cubic Pd3Co [No. 221], Co_Pd⁰, Co-rich case, periodic cell with 32 atoms
functional: MACE-MPA-0 (machine-learned potential)
formation energy: 0.13 eV

trigonal WTaTi2N4 [No. 156], C_N (next to 3 Ti and 3 W), 1-in-16 replacement
functional: DFT (PBEsol)
lattice constant a: 2.880 Å
lattice constant c: 11.10 Å
mean distance from the doped site to its 6 nearest neighbours: 2.170 Å
change in volume per atom: 0.356 %

Al5P3As2 [Imm2], (100) surface, 4.0 Å film
functional: vdW-DF-cx
ionization energy: 5.95 eV

monoclinic MnCdO2 [No. 8]
functional: PET-OMat-S (machine-learned potential)
bulk modulus: 97 GPa

trigonal W2MoTaCN3 [No. 156]
functional: PET-OMat-S (machine-learned potential)
elastic constant C44: 222.1 GPa
highest zone-centre vibration of the computed cell: 684.9 cm⁻¹
energy of mixing from TaMo3CN3 and TaW3CN3 in the P3m1 structure: -36.60 meV/atom

monoclinic NbGaS2Se2 [No. 6]
functional: PBE+D3(BJ)
lattice constant a: 5.758 Å
lattice constant b: 3.481 Å
lattice constant c: 6.444 Å
density: 4.958 g/cm³
mean distance to the nearest neighbour: 2.426 Å
β of the conventional cell: 94.15 °

monoclinic silica (SiO2) [No. 5], Sb_Si (site 3 of 3), 1-in-8 replacement
functional: PBE+D3(BJ)
net spin moment of the cell: 1 μB
largest spin moment on one atom: 0.330 μB

tetragonal InAu3 (100) surface [No. 139], film thickness 8.3 Å
functional: DFT (PBEsol)
work function: 4.75 eV